{"formula": "Co/Si-terminated CoSi(100): SiH2OC(CH3)(CHC(CH3)(O))* -> SiHOC(CH3)(CHC(CH3)(O))* + H*", "xc": "rev-vdW-DF2", "remark": "this method missed its lab check; the top lies below the separated reactants or products", "energy barrier for the surface reaction from the adsorbed initial state [eV]": 0.28}
{"formula": "HCHO* → HCO* + H* on Al/Sc-terminated Al3Sc(111)", "xc": "RPBE//rev-vdW-DF2", "energy barrier for the surface reaction from the adsorbed initial state [eV]": 0.98, "transition-state level on the energy profile, with the gas-phase reactant as zero [eV]": -0.45}
{"formula": "surface reaction RuO3_ads → RuO2_ads + O_ads on single-crystal Ru(0001)", "xc": "rev-vdW-DF2", "remark": "this method missed its lab check; the saddle has no imaginary mode on a rigid slab", "energy barrier for the surface reaction from the adsorbed initial state [eV]": 0.35, "transition-state level on the energy profile, with the gas-phase reactant as zero [eV]": -4.58}
{"formula": "surface reaction CF3C(O)O_ads → CF3CO_ads + O_ads on single-crystal Rh(211)", "xc": "optB88-vdW//rev-vdW-DF2", "remark": "the same calculation in rev-vdW-DF2 missed its lab check", "energy barrier for the surface reaction from the adsorbed initial state [eV]": 1.28}
{"formula": "surface dissociation step P2(ad) → 2 P(ad) on iridium(111)", "xc": "RPBE//rev-vdW-DF2", "energy barrier for the surface reaction from the adsorbed initial state [eV]": 0.07}
{"formula": "surface reaction CH3CHCH_ads → CH3CCH_ads + H_ads on single-crystal Ni(111)", "xc": "RPBE//rev-vdW-DF2", "energy barrier for the surface reaction from the adsorbed initial state [eV]": 0.40}
{"formula": "Ti(NH3)Br4(a) → TiBr4(a) + NH3(a), TiN(100), N/Ti termination", "xc": "optB88-vdW//rev-vdW-DF2", "remark": "the same calculation in rev-vdW-DF2 missed its lab check; only an estimate, as no saddle converged", "energy barrier for the surface reaction from the adsorbed initial state [eV]": 0.82}
{"formula": "Ni/Si-terminated NiSi(111): SiH3OC(CH3)(CHC(CH3)(O))* -> SiH2OC(CH3)(CHC(CH3)(O))* + H*", "xc": "optB88-vdW//rev-vdW-DF2", "remark": "the same calculation in rev-vdW-DF2 missed its lab check; a lower, chelated state may have been missed; the barrier may be too low, as DFT didn't follow the whole path", "energy barrier for the surface reaction from the adsorbed initial state [eV]": 0.31}
{"formula": "dissociation of adsorbed SiF3I into adsorbed SiF3 and an adsorbed I atom on Si-terminated MnP-type RhSi(011) (axes b < a < c)", "xc": "r2SCAN+rVV10//rev-vdW-DF2", "remark": "the same calculation in rev-vdW-DF2 missed its lab check", "energy barrier for the surface reaction from the adsorbed initial state [eV]": 0.46, "transition-state level on the energy profile, with the gas-phase reactant as zero [eV]": -0.05}
{"formula": "the reaction AlClF* → AlCl* + F* on Al-terminated Al3Ti(110)", "xc": "RPBE//rev-vdW-DF2", "energy barrier for the surface reaction from the adsorbed initial state [eV]": 0.56}
{"formula": "the reaction OH* → H* + O* on Mo(321)", "xc": "optB88-vdW//rev-vdW-DF2", "remark": "the same calculation in rev-vdW-DF2 missed its lab check", "energy barrier for the surface reaction from the adsorbed initial state [eV]": 0.89}
{"formula": "reaction Ni(CH3N(CH3)CH2CHN(CH3)CH3)Cl2* → NiCl2* + CH3N(CH3)CH2CHN(CH3)CH3* on Ni-terminated δ-Ni2Si(100) (axes b < a < c)", "xc": "RPBE//rev-vdW-DF2", "remark": "the barrier may be far too high, as the path may not begin at the reactant's lowest pose", "energy barrier for the surface reaction from the adsorbed initial state [eV]": 0.30}